DFT results

PBEsol run on niobium (Im3̄m, cubic), Ir solute–vacancy exchange jump into a neighboring Nb site, jump distance 2.86 Å, fractional displacement (0.5, 0.5, 0.5) (remark: not checked against measurements) finished: energy barrier = 1.56 eV
RPBE run on Os₂Al₃ (I4/mmm, tetragonal), jump of one matrix osmium atom into an adjacent vacant osmium site, jump distance 3.03 Å, fractional displacement (0, 0, 0.21) (remark: not checked against measurements) finished: energy barrier = 2.29 eV
PBEsol run on hafnium disilicide (Cmcm, orthorhombic), jump of one matrix hafnium atom into an adjacent vacant hafnium site, jump distance 3.58 Å, fractional displacement (0, -0.21, -0.5) (remark: not checked against measurements; another atom leaves its site on the way) finished: energy barrier = 5.46 eV
RPBE run on Ru2Si (Pnma), jump of one host Ru atom into a neighboring Ru vacancy, 2.76 Å jump with fractional vector -0.18, -0.5, -0.22, from the 4c Ru site whose nearest neighbor is Si at 2.45 Å to the 4c Ru site whose nearest neighbor is Si at 2.44 Å (remark: not checked against measurements) finished: energy barrier = 1.64 eV, energy barrier of the reverse jump = 1.46 eV
PBEsol run on Cu₂Al₃ (P3̄m1, trigonal), jump of one matrix copper atom into an adjacent vacant copper site, jump distance 2.85 Å, fractional displacement (0.33, 0.67, 0.32) (remark: not checked against measurements; another atom leaves its site on the way; the jump passes through an intermediate minimum) finished: energy barrier = 2.13 eV
r²SCAN run on Ta (Im-3m), jump of one solute Ru atom into a neighboring Ta vacancy, 2.86 Å jump with fractional vector 0.5, 0.5, 0.5 (remark: not checked against measurements) finished: energy barrier = 1.43 eV
PBEsol run on Rh (Fm-3m), jump of one solute Sb atom into a neighboring Rh vacancy, 2.69 Å jump with fractional vector 0, 0.5, 0.5 (remark: not checked against measurements) finished: energy barrier = 0.87 eV
RPBE run on Al₂La (Fd3̄m, cubic), jump of one matrix lanthanum atom into an adjacent vacant lanthanum site, jump distance 3.52 Å, fractional displacement (0.25, 0.25, 0.25) (remark: not checked against measurements) finished: energy barrier = 0.55 eV
r²SCAN run on Ta2Si (I4/mcm), jump of one host Ta atom into a neighboring Ta vacancy, 2.85 Å jump with fractional vector 0.33, -0.33, 0 (remark: not checked against measurements) finished: energy barrier = 1.49 eV
RPBE run on calcium disilicide (R3̄m, rhombohedral), jump of one matrix silicon atom into an adjacent vacant silicon site, Si(6c) → Si(6c) jump between equivalent sites, d = 3.87 Å, fractional displacement (0, 1, 0), site with nearest neighbor Si at 2.43 Å (remark: not checked against measurements; the jump passes through an intermediate minimum) finished: energy barrier = 1.28 eV
RPBE run on calcium monosilicide (Cmcm, orthorhombic), jump of one matrix calcium atom into an adjacent vacant calcium site, jump distance 3.83 Å, fractional displacement (-0.5, -0.22, -0.5) (remark: not checked against measurements) finished: energy barrier = 1.15 eV
r²SCAN run on cobalt monosilicide (P2₁3, cubic), jump of one matrix silicon atom into an adjacent vacant silicon site, jump distance 2.71 Å, fractional displacement (-0.19, 0.31, 0.5) (remark: not checked against measurements; not relaxed in its magnetic state) finished: energy barrier = 1.07 eV
PBEsol run on dinickel silicide (Pnma, orthorhombic), jump of one matrix silicon atom into an adjacent vacant silicon site, jump distance 3.11 Å, fractional displacement (-0.5, 0, 0.27) (remark: not checked against measurements; may depend on the cell's size) finished: energy barrier = 2.20 eV
r²SCAN run on aluminum (Fm3̄m, cubic), Sn solute–vacancy exchange jump into a neighboring Al site, jump distance 2.83 Å, fractional displacement (0, 0.5, 0.5) (remark: not checked against measurements) finished: energy barrier = 0.41 eV
r²SCAN run on Al3Ti (I4/mmm), jump of one host Al atom into a neighboring Al vacancy, 2.87 Å jump with fractional vector 0, -0.5, -0.25, from the 2b Al site to the 4d Al site, D022 structure (remark: not checked against measurements) finished: energy barrier = 1.04 eV, energy barrier of the reverse jump = 1.34 eV
RPBE run on Re2Al (I4/mmm), jump of one host Al atom into a neighboring Al vacancy, 4.22 Å jump with fractional vector -1, 1, 0 (remark: not checked against measurements) finished: energy barrier = 7.55 eV
r²SCAN run on ScAl (Pm3̄m, cubic), jump of one matrix aluminum atom into an adjacent vacant aluminum site, jump distance 3.37 Å, fractional displacement (1, 0, 0) (remark: not checked against measurements; may depend on the cell's size; the crystal distorts easily, so it may depend on the cell) finished: energy barrier = 2.73 eV
RPBE run on iridium (Fm3̄m, cubic), W solute–vacancy exchange jump into a neighboring Ir site, jump distance 2.72 Å, fractional displacement (0, 0.5, 0.5) (remark: not checked against measurements) finished: energy barrier = 2.91 eV
RPBE run on RhSi (P213), jump of one host Rh atom into a neighboring Rh vacancy, 2.89 Å jump with fractional vector -0.19, -0.31, 0.5 (remark: not checked against measurements) finished: energy barrier = 2.53 eV
r²SCAN run on platinum silicide (Pnma, orthorhombic), jump of one matrix silicon atom into an adjacent vacant silicon site, jump distance 3.56 Å, fractional displacement (0.14, -0.5, -0.5) (remark: not checked against measurements; the crystal distorts easily, so it may depend on the cell) finished: energy barrier = 1.46 eV
PBEsol run on ruthenium (P6₃/mmc, hexagonal), Zn solute–vacancy exchange jump into a neighboring Ru site, jump distance 2.64 Å, fractional displacement (0.33, 0.67, 0.5) (remark: not checked against measurements) finished: energy barrier = 0.94 eV
RPBE run on W (Im-3m), jump of one solute Fe atom into a neighboring W vacancy, 2.74 Å jump with fractional vector 0.5, 0.5, 0.5 (remark: not checked against measurements) finished: energy barrier = 0.88 eV
PBEsol run on Cu (Fm-3m), jump of one solute Rh atom into a neighboring Cu vacancy, 2.53 Å jump with fractional vector 0, 0.5, 0.5 (remark: not checked against measurements) finished: energy barrier = 1.11 eV
PBEsol run on Mo (Im-3m), jump of one solute Sn atom into a neighboring Mo vacancy, 2.73 Å jump with fractional vector 0.5, 0.5, 0.5 (remark: not checked against measurements) finished: energy barrier = 0.49 eV
r²SCAN run on AuAl (P2₁/m, monoclinic), jump of one matrix gold atom into an adjacent vacant gold site, initial site Au 2e (first neighbor Al, 2.61 Å), final site equivalent by symmetry, jump distance 2.96 Å, fractional Δx = 0.38, Δy = -0.5, Δz = 0.04, lattice angle β = 92° (remark: not checked against measurements) finished: energy barrier = 0.98 eV
r²SCAN run on palladium monosilicide (Pnma, orthorhombic), jump of one matrix silicon atom into an adjacent vacant silicon site, jump distance 3.45 Å, fractional displacement (0, -1, 0) (remark: not checked against measurements; the jump passes through an intermediate minimum) finished: energy barrier = 0.90 eV
RPBE run on zirconium trialuminide (I4/mmm, tetragonal), jump of one matrix aluminum atom into an adjacent vacant aluminum site, D0_23 phase, 2.95 Å hop of Al from Wyckoff position 4c to Wyckoff position 4e, jump vector (0, -0.5, -0.13) in fractional coordinates (remark: not checked against measurements) finished: energy barrier = 1.12 eV, energy barrier of the reverse jump = 0.99 eV
PBEsol run on CuAl (C2/m, monoclinic), jump of one matrix aluminum atom into an adjacent vacant aluminum site, monoclinic cell, β = 125°, initial site 2d (Al), final site 4i (Al, nearest-neighbor distance 2.50 Å, to Cu), separation 2.88 Å, jump vector (-0.12, 0, -0.5) in units of the lattice vectors (remark: not checked against measurements) finished: energy barrier = 0.08 eV, energy barrier of the reverse jump = 0.77 eV
RPBE run on tantalum disilicide (P6₂22, hexagonal), jump of one matrix silicon atom into an adjacent vacant silicon site, jump distance 2.83 Å, fractional displacement (0.32, -0.37, 0) (remark: not checked against measurements) finished: energy barrier = 0.47 eV
PBEsol run on Ag (Fm-3m), jump of one solute Sb atom into a neighboring Ag vacancy, 2.9 Å jump with fractional vector 0, 0.5, 0.5 (remark: not checked against measurements) finished: energy barrier = 0.53 eV
RPBE run on TiSi2 (Fddd), jump of one host Ti atom into a neighboring Ti vacancy, 3.19 Å jump with fractional vector 0.25, 0.25, -0.25, with a the shortest axis and c the longest (remark: not checked against measurements) finished: energy barrier = 3.57 eV
PBEsol run on pentatungsten trisilicide (I4/mcm, tetragonal), jump of one matrix silicon atom into an adjacent vacant silicon site, Si(4a) → Si(8h) jump, distance 3.79 Å, fractional displacement (0.33, -0.17, -0.25) (remark: not checked against measurements) finished: energy barrier = 4.94 eV, energy barrier of the reverse jump = 5.71 eV